Calculated properties

compound; system; theory; remark; result
the reaction Si2H6* → 2 SiH3* on Mo(321) precovered with 3.0 (CH3)3CN per nm²; 1.67 nm² cell; r2SCAN+rVV10//rev-vdW-DF2; "the same calculation in rev-vdW-DF2 missed its lab check on clean surfaces' barriers; the layer has a lower arrangement that the search missed; the layer rearranges into a higher form than its reference, and a lower one may exist; the search may have missed a lower arrangement of the layer; the path may rise further; only an estimate, as no saddle converged; further bonds break past the saddle"; "reverse activation barrier from the separately adsorbed products 3.56 eV; energy of the transition state relative to the gas-phase reactant -2.33 eV"
reaction HCOOH* → CHOH* + O* on Ru(0001) precovered with 0.6 p-cymene per nm²; 1.59 nm² cell, cymene: p-cymene; optB88-vdW//rev-vdW-DF2; "the same calculation in rev-vdW-DF2 missed its lab check on clean surfaces' barriers; an adsorbed state may be short-lived"; reverse activation barrier from the separately adsorbed products 1.09 eV
reaction Si2H6* → 2 SiH3* on Ir(111) precovered with 2.5 Me-amd per nm²; 1.61 nm² cell, Me-amd: N,N'-dimethylacetamidinate; rev-vdW-DF2; "this method missed its lab check on clean surfaces' barriers; a bond is so stretched that an adsorbate may be little more than its pieces; the path may rise further; only an estimate, as no saddle converged"; reverse activation barrier from the separately adsorbed products 4.22 eV